First-principles data

When InAl₅SbAs₅ (Pmm2) is calculated with PBEsol, the theoretical Eg is 0.56 eV.